Li6LaCeBi4 (space group C2/m, #12) was studied in HSE06 hybrid DFT (remark: doubtful: it includes the strain energy of another functional's geometry), where its mixing enthalpy with respect to P-3m1 Li3CeBi2 and P-3m1 Li3LaBi2 equals -0.081 meV per atom.